Calculated properties

r2SCAN+rVV10 gives barium monoferrite (BaFe₂S₄) a calculated direct gap E_g^dir of 1.49 eV.
HSE06 gives Ba₂ThMn₂As₄ [No. 166] a calculated direct gap E_g^dir of 1.37 eV.
r2SCAN gives MgMo₂CH₄ [No. 164] a mass per unit volume of 5.92 g/cm³, a ΔE vs. competing phases of 299 meV per atom, a crystal binding energy relative to isolated atoms of 3.65 eV atom⁻¹ and a Fermi-level density of states of 0.43 per eV per atom.
HSE06 predicts that Ho₂SeS₂ [No. 71] (remark: 4f levels left out) has a calculated direct gap E_g^dir of 3.01 eV.